Q: What does DFT (PBEsol) give for a (001)-oriented surface of tetragonal rutile O2V (slab thickness = 4.2 Å)?
A: The surface energy is 1.64 J/m².

Q: What does vdW-DF2 give for a (010)-oriented surface of O4TiV (Cmmm) (slab thickness = 6.6 Å) (remark: doubtful: it includes the strain energy of another functional's geometry)?
A: The surface energy is 0.38 J/m².

Task: estimate the DFT (PBEsol) result for the (110) surface of BaSrBiCl (P4/mmm) (6.6 Å film).
Answer: surface energy 0.25 J/m²

Q: What does PET-OMat-S (machine-learned potential) give for a (010)-oriented surface of AlBP2 (Cm) (slab thickness = 5.0 Å)?
A: The surface energy is 0.92 J/m².

Q: What does DFT (PBE) give for a (001)-oriented surface of AgAu4 (Immm) (slab thickness = 7.4 Å)?
A: The surface energy is 0.89 J/m².

Q: What does WC give for the (001) surface of rock-salt TiN (Fm-3m) (8.4 Å film) (remark: doubtful: it includes the strain energy of another functional's geometry)?
A: The surface energy is 1.53 J/m².

Q: What does DFT (r2SCAN) give for a (10-10)-oriented surface of GaPtY (P-62m) (slab thickness = 18.9 Å)?
A: The surface energy is 1.56 J/m².

Task: estimate the PET-OMat-S+D3(BJ) (machine-learned potential) result for the (010) surface of Ga3AlP2As2 (Cm) (3.9 Å film).
Answer: surface energy 0.79 J/m²

Task: estimate the PET-MAD-S 1.6+D3(BJ) (machine-learned potential) result for the (100) surface of Sc5GaN6 (C2/m) (6.8 Å film).
Answer: surface energy 1.67 J/m²

Q: What does DFT (PBEsol) give for a (110)-oriented surface of CsCl-type AlPt (slab thickness = 8.7 Å)?
A: The surface energy is 1.17 J/m².

Task: estimate the PET-OMAD-S (machine-learned potential) result for a (11-20)-oriented surface of AlAsB2P2 (P3m1) (slab thickness = 8.7 Å).
Answer: surface energy 1.02 J/m²

Task: estimate the DFT (PBEsol) result for the (10-10) surface of GaAl5N6 (P31m) (9.4 Å film).
Answer: surface energy 2.44 J/m²

Q: What does BLYP give for a (11-20)-oriented surface of BiLi2NbO6 (R-3) (slab thickness = 7.8 Å) (remark: doubtful: it includes the strain energy of another functional's geometry)?
A: The surface energy is 0.80 J/m².

Task: estimate the PET-OMAD-S (machine-learned potential) result for a (110)-oriented surface of Al2PtRh (P4/mmm) (slab thickness = 6.6 Å).
Answer: surface energy 1.32 J/m²

Q: What does revTPSS give for a (11-20)-oriented surface of Cd2S3Se2Zn3 (R3m) (slab thickness = 4.0 Å) (remark: doubtful: it includes the strain energy of another functional's geometry)?
A: The surface energy is 0.26 J/m².

Q: What does DFT (PBEsol) give for a (11-20)-oriented surface of Ga2Te3 (R-3m) (slab thickness = 8.1 Å)?
A: The surface energy is 0.27 J/m².

Task: estimate the DFT (PBE) result for the (11-20) surface of CuPt-ordered InGaAs2 (R3m) (8.3 Å film) (remark: doubtful: it includes the strain energy of another functional's geometry).
Answer: surface energy 0.45 J/m²

Task: estimate the MACE-MPA-0 (machine-learned potential) result for a (11-20)-oriented surface of CGeSiSn (R3m) (slab thickness = 5.6 Å).
Answer: surface energy 0.96 J/m²

Q: What does MACE-MPA-0 (machine-learned potential) give for a (11-20)-oriented surface of N2NbV (P3m1) (slab thickness = 9.2 Å)?
A: The surface energy is 1.16 J/m².

Task: estimate the DFT (LDA) result for a (001)-oriented surface of rock salt PbS (slab thickness = 8.8 Å).
Answer: surface energy 0.38 J/m²

Q: What does DFT (PBEsol) give for the (010) surface of NbVC (P21/m) (4.5 Å film)?
A: The surface energy is 3.27 J/m².

Task: estimate the PBE+D2 result for a (110)-oriented surface of sinoite (N2OSi2) (slab thickness = 9.4 Å) (remark: doubtful: it includes the strain energy of another functional's geometry).
Answer: surface energy 1.96 J/m²

Task: estimate the DFT (PBE) result for a (0001)-oriented surface of trigonal Te (P3121) (slab thickness = 9.9 Å) (remark: doubtful: it includes the strain energy of another functional's geometry).
Answer: surface energy 0.41 J/m²

Task: estimate the DFT (r2SCAN) result for a (11-20)-oriented surface of Ba2N (R-3m) (slab thickness = 5.9 Å) (remark: doubtful: it includes the strain energy of another functional's geometry).
Answer: surface energy 0.38 J/m²

Q: What does DFT (LDA) give for a (110)-oriented surface of AlH4Li (P-43m) (slab thickness = 11.3 Å) (remark: doubtful: it includes the strain energy of another functional's geometry)?
A: The surface energy is 0.22 J/m².

Task: estimate the DFT (PBE) result for a (10-10)-oriented surface of Al3O6Sc (P-3m1) (slab thickness = 5.4 Å).
Answer: surface energy 0.97 J/m²

Q: What does DFT (PBEsol) give for a (010)-oriented surface of ordered WGe0.5Si1.5 (Amm2) (slab thickness = 6.9 Å)?
A: The surface energy is 2.35 J/m².

Task: estimate the PBE+D3(BJ) result for the (11-20) surface of Ga2PAs (P3m1) (5.9 Å film).
Answer: surface energy 0.84 J/m²

Task: estimate the DFT (PBE) result for a (110)-oriented surface of NbPdY (I4mm) (slab thickness = 9.1 Å) (remark: doubtful: it includes the strain energy of another functional's geometry).
Answer: surface energy 1.27 J/m²

Q: What does WC give for the (100) surface of TiCrO4 (Pmn21) (8.7 Å film) (remark: doubtful: it includes the strain energy of another functional's geometry)?
A: The surface energy is 1.21 J/m².

Q: What does DFT (r2SCAN) give for a (100)-oriented surface of ordered TiGe0.5Si1.5 (C2) (slab thickness = 6.3 Å) (remark: doubtful: it includes the strain energy of another functional's geometry)?
A: The surface energy is 1.84 J/m².

Q: What does DFT (PBEsol) give for a (100)-oriented surface of As3GaIn2 (I-4m2) (slab thickness = 6.3 Å)?
A: The surface energy is 0.62 J/m².